According to r2SCAN+rVV10, magnesium aluminium hydride (MgAl2H8) (P-3m1, no. 164) has a formation energy per atom of -0.08 eV/atom. Experimentally, it has a formation enthalpy of -96.6 kJ/mol (single crystal).

At the HSE06 level, BaNd2S4 (I-42d) shows a formation energy per atom of -2.29 eV/atom.

At the r2SCAN level, CaPrAlO4 (I4mm, no. 107) shows a formation energy per atom of -3.46 eV/atom.

According to r2SCAN, ZrSn2O6 (Pbcn) has a formation energy per atom of -2.46 eV/atom.